[HISS] PtSbAs (space group No. 198): calculated largest energy gap near the Fermi level = 0.575 eV, calculated occupied-unoccupied gap = 0.575 eV
[PBE0] MgY2O4 (space group Imma), neutral Mg-on-Y antisite (6-fold site), 28-atom cell: calculated largest energy gap near the Fermi level = 5.106 eV, calculated occupied-unoccupied gap = 0.000 eV, cell spin magnetic moment = 1 μ_B, largest local magnetic moment (spin contribution) = 0.109 μ_B
[DFT-r2SCAN] Mg2Al4Ti2SO11 (space group No. 1), two solute atoms near each other (remark: doubtful: the cells may differ in a second way, such as a distortion that only some of them made, so their differences needn't come from the stated change): calculated largest energy gap near the Fermi level = 2.211 eV, calculated occupied-unoccupied gap = 2.211 eV
[DFT-HSE06] titanium manganese oxide (TiMn2O6) (space group No. 162), neutral O interstitial (O_{i}), periodic cell with 27 atoms (remark: not the ground state): calculated largest energy gap near the Fermi level = 2.137 eV, calculated occupied-unoccupied gap = 2.137 eV, cell spin magnetic moment = 18 μ_B, largest local magnetic moment (spin contribution) = 2.899 μ_B
[DFT-HSE06] ordered Mg0.625Zn0.375O (space group No. 10), Sb substitutional on Mg (Sb_{Mg}) (site 2 of 3), 1 in every 10 substituted (remark: doubtful: a missing or small moment may come from starting with too little spin, or none): calculated largest energy gap near the Fermi level = 2.006 eV, calculated occupied-unoccupied gap = 0.000 eV
[GFN1-xTB (tight binding)] Pt3S2Se4, 2D slab: calculated largest energy gap near the Fermi level = 1.061 eV, calculated occupied-unoccupied gap = 1.061 eV
[DFT (LDA)] InTeI (space group No. 12): calculated largest energy gap near the Fermi level = 0.987 eV, calculated occupied-unoccupied gap = 0.987 eV
[DFT-HSE06] wadsleyite (magnesium orthosilicate), Mn substitutional on Mg (Mn_{Mg}) (site 1 of 3), 1 in every 8 substituted: calculated largest energy gap near the Fermi level = 4.395 eV, calculated occupied-unoccupied gap = 4.395 eV, cell spin magnetic moment = 5 μ_B, largest local magnetic moment (spin contribution) = 4.364 μ_B; vs lab value: undoped Mg2SiO4 (forsterite, Pnma): band gap = 8.7 eV (300 K, normal-incidence specular reflectance)
[DFT-HSE06] HgZn2SeTe2 (space group No. 156), Cd substitutional on Zn (Cd_{Zn}) (site 2 of 4), 1 in every 12 substituted: calculated largest energy gap near the Fermi level = 0.454 eV, calculated occupied-unoccupied gap = 0.454 eV
[DFT-r2SCAN] In5Ga3PAs7 (space group No. 25), Zn substitutional on Ga (Zn_{Ga}) (next to 3 As and 1 P), 1 in every 6 substituted: calculated largest energy gap near the Fermi level = 0.339 eV, calculated occupied-unoccupied gap = 0.000 eV
[DFT-HSE06] cesium manganese iodide (Cs3MnI5) (space group No. 140), neutral Cs monovacancy (V_{Cs}) (11-fold site), periodic cell with 36 atoms: calculated largest energy gap near the Fermi level = 4.304 eV, calculated occupied-unoccupied gap = 0.000 eV, cell spin magnetic moment = 19 μ_B, largest local magnetic moment (spin contribution) = 4.584 μ_B
[HSE12s] BaSrPBr (space group No. 160), neutral P monovacancy (V_{P}), periodic cell with 28 atoms: calculated largest energy gap near the Fermi level = 0.952 eV, cell spin magnetic moment = 1 μ_B, largest local magnetic moment (spin contribution) = 0.017 μ_B